Calculated properties

Q: What does HSE03 give for Al5Cu3Ir2 (C2/m, No. 12)?
A: The near-Fermi-level density of states (DOS, window half-width ≈ 0.4 eV) is 0.283 states/eV per atom.

Task: estimate the GGA-PBEsol result for Cd substituting for Al in Hf3AlN (Cmcm) (1 in 6).
Answer: near-Fermi-level density of states (DOS, window half-width ≈ 0.4 eV) 0.525 states/eV per atom

Task: estimate the GGA-PBEsol result for a neutral C-on-Si antisite (site 1 of 6) in NbSi3C4 (Pm) (32-atom cell).
Answer: near-Fermi-level density of states (DOS, window half-width ≈ 0.4 eV) 0.233 states/eV per atom

Q: What does MVS give for GaIn3P2Sb2 (R3m, No. 160)?
A: The near-Fermi-level density of states (DOS, window half-width ≈ 0.4 eV) is 0.007 states/eV per atom.

Q: What does MS-B86bl give for lead incorporated on the aluminum sublattice (PbAl) (site 2 of 3) in Al4Cu3PtLa2 (C222, No. 21) (1 in every 12 substituted)?
A: The near-Fermi-level density of states (DOS, window half-width ≈ 0.4 eV) is 0.604 states/eV per atom.

Task: estimate the HSE result for ScIr2Ga4 (R-3m).
Answer: near-Fermi-level density of states (DOS, window half-width ≈ 0.4 eV) 0.347 states/eV per atom

Q: What does r2SCAN+rVV10 give for Al4PtRh2 (C2/m, No. 12)?
A: The near-Fermi-level density of states (DOS, window half-width ≈ 0.4 eV) is 0.267 states/eV per atom.

Task: estimate the r2SCAN+rVV10 result for a neutral zinc-on-palladium antisite defect (ZnPd) (site 2 of 2) in ZnPd6Zr (P4/mmm, No. 123) (supercell size: 32 atoms).
Answer: near-Fermi-level density of states (DOS, window half-width ≈ 0.4 eV) 0.444 states/eV per atom

Task: estimate the HSE result for Zr2PtPdGa2 (Amm2).
Answer: near-Fermi-level density of states (DOS, window half-width ≈ 0.4 eV) 0.477 states/eV per atom

Task: estimate the HSE result for gallium incorporated on the zinc sublattice (GaZn) in Zn2Pt2La (I4/mmm, No. 139) (x_Ga = 25%).
Answer: near-Fermi-level density of states (DOS, window half-width ≈ 0.4 eV) 0.413 states/eV per atom

Task: estimate the r²SCAN result for a neutral B interstitial in Ta2CrPd9 (P4/mmm) (24-atom cell).
Answer: near-Fermi-level density of states (DOS, window half-width ≈ 0.4 eV) 0.632 states/eV per atom, spin polarisation of the electronic states near the Fermi level 8.41 % and total magnetization of the cell 9.401 μ_B

Q: What does GGA-PBEsol give for Ni substituting for Cu in CuSbF6 (P-31c) (1 in 6)?
A: The near-Fermi-level density of states (DOS, window half-width ≈ 0.4 eV) is 0.234 states/eV per atom, the spin polarisation of the electronic states near the Fermi level is -28.40 %, the total magnetization of the cell is 1.849 μ_B and the maximum local spin moment is 1.543 μ_B.

Q: What does r²SCAN give for a neutral oxygen vacancy (VO) (next to 2 Sn) in Sn3SrBa4O12 (Im-3m, No. 229) (supercell size: 40 atoms)?
A: The near-Fermi-level density of states (DOS, window half-width ≈ 0.4 eV) is 0.710 states/eV per atom.

Q: What does r²SCAN give for InAlCuSc (Pmmm, No. 47)?
A: The near-Fermi-level density of states (DOS, window half-width ≈ 0.4 eV) is 0.504 states/eV per atom.

Q: What does HSE give for a neutral indium-on-aluminum antisite defect (InAl) (site 2 of 3) in Al5In (P4/mmm, No. 123) (supercell size: 54 atoms) (remark: doubtful)?
A: The near-Fermi-level density of states (DOS, window half-width ≈ 0.4 eV) is 0.337 states/eV per atom.

Q: What does r²SCAN give for yttrium incorporated on the scandium sublattice (YSc) (next to 1 Fe, 6 Sc and 7 Zn) in Zn5FeSc6 (C2/m, No. 12) (1 in every 12 substituted)?
A: The near-Fermi-level density of states (DOS, window half-width ≈ 0.4 eV) is 0.619 states/eV per atom.